Computed values

Compound, Symmetry, Functional, Remark, ΔEf [eV/atom]
orthorhombic HfGe2SiO8, "Pmmm, orthorhombic", SevenNet-l3i5 (machine-learned potential), -, -2.20
monoclinic WTiMo2S8, "Pm, monoclinic", rev-vdW-DF2, -, -1.03
monoclinic Al2Ga2PAs3, "Cm, monoclinic", PBE+D3, doubtful: it includes the strain energy of another functional's geometry, -0.43
FeRuNi2, Fm-3m, MACE-MPA-0 (machine-learned potential), not the ground state, 0.23